Calculated properties

r2SCAN gives the Σ5 (110)/(7-10)[001] asymmetric tilt grain boundary in bcc W (remark: not checked against measurements) an ideal work of separation referenced to relaxed pristine surfaces of 4.93 J m⁻² and an energy per unit area to cleave the defect-free crystal along the boundary planes of 7.84 J m⁻².